Calculated properties

Compound & Symmetry & Case & Theory & Remark & Surface energy [J m⁻²] \\
\hline
BaCa2Br6(11-20) surface & P-31m & 3.7 Å film & r2SCAN & - & 0.3 \\
Ni2AuGa(1 0 0) surface & Pmma & 8.9 Å film & r2SCAN & - & 1.7 \\
Ta2Rh3(0 1 0) surface & Fdd2 & 9.8 Å film & PBEsol & - & 3.0 \\
Sc2IrCoGa4(0 1 0) surface & Amm2 & 10.2 Å film & HISS & doubtful: it includes the strain energy of another functional's geometry & 1.8 \\
Zr2Co2Sn(1 0 0) surface & P4/mbm & 3.5 Å film & LDA & doubtful: it includes the strain energy of another functional's geometry & 2.0 \\
CoPt(11-20) surface & R3m & 5.3 Å film & PBEsol & - & 2.3 \\
WPd4(10-11) surface & R-3m & 9.5 Å film & PBEsol & - & 2.2 \\
TiVMoCo(1 1 0) surface & P4mm & 6.4 Å film & HSE06 & doubtful: it includes the strain energy of another functional's geometry & 2.6 \\
CdZnSe2 & Pmn21 & (100) surface, 4.1 Å film & rev-vdW-DF2 & doubtful: it includes the strain energy of another functional's geometry & 0.3 \\
Sc2NiAs(0 1 0) surface & Amm2 & 3.7 Å film & BEEF-vdW & doubtful: it includes the strain energy of another functional's geometry & 1.5 \\
Ti3Cu2Al4(0 1 0) surface & C2/m & 6.4 Å film & PBEsol & - & 1.9 \\
Sc4Co2Cu & R-3m & (10-11) surface, 11.2 Å film & PBEsol & - & 1.7 \\
NiCu6(0 0 1) surface & C2/m & 15.0 Å film & MACE-MPA-0 (machine-learned potential) & - & 1.5 \\
LaAu2GaSi(1 0 0) surface & P4/nmm & 10.8 Å film & PET-MAD-S 1.6 (machine-learned potential) & - & 1.2 \\
RuIn3(1 0 0) surface & P42/mnm & 10.5 Å film & vdW-DF2 & doubtful: it includes the strain energy of another functional's geometry & 1.0 \\
YSc4Pd5 & P4/mmm & (101) surface, 13.0 Å film & MACE-MPA-0 (machine-learned potential) & - & 1.3 \\
wolframite-type MgMoO4(0 0 1) surface & - & 9.8 Å film & PBEsol & - & 0.9 \\
TiTaMo4(0 1 0) surface & Cmmm & 9.5 Å film & HSE06 & doubtful: it includes the strain energy of another functional's geometry & 4.4 \\
Ti2InN MAX phase(11-20) surface & - & 7.6 Å film & r2SCAN & - & 1.9 \\
Ta4WMo5(1 1 0) surface & P4/mmm & 4.5 Å film & PBEsol & - & 3.1 \\
Rb3OI(11-20) surface & P63/mmc & 11.6 Å film & MACE-MPA-0 (machine-learned potential) & - & 0.1 \\
Mg6Bi2N(1 1 1) surface & Fm-3m & 20.8 Å film & MACE-MPA-0 (machine-learned potential) & - & 0.4 \\
Ti4TaRu3Cu2 & R3m & (11-20) surface, 8.7 Å film & PET-OMAD-S (machine-learned potential) & - & 2.0 \\
LaScSe2 & R-3m & (11-20) surface, 15.9 Å film & r2SCAN+D3(BJ)+SOC & doubtful: it includes the strain energy of another functional's geometry & 1.1 \\
BaZnO2(1 0 0) surface & Pnma & 6.0 Å film & r2SCAN+SOC & doubtful: it includes the strain energy of another functional's geometry & 0.9 \\
CaNbO3(11-20) surface & R3c & 8.3 Å film & HISS & doubtful: it includes the strain energy of another functional's geometry & 1.2 \\
Al2TeSe4 & I4/m & (101) surface, 9.7 Å film & PBEsol & - & 0.4 \\
BaAl2Ti2O8(10-11) surface & P-3 & 12.3 Å film & r2SCAN & - & 0.9 \\
Y5P4S(1 0 0) surface & I4/m & 8.8 Å film & SevenNet-0 (machine-learned potential) & - & 1.0 \\
FePt2Ni8 & C2/m & (100) surface, 12.3 Å film & HISS & doubtful: it includes the strain energy of another functional's geometry & 1.4 \\
BaAlSnH(11-20) surface & P3m1 & 4.6 Å film & PET-OMat-S (machine-learned potential) & - & 0.7 \\
YPdGa2(0 1 0) surface & Cmcm & 5.0 Å film & r2SCAN & - & 1.2 \\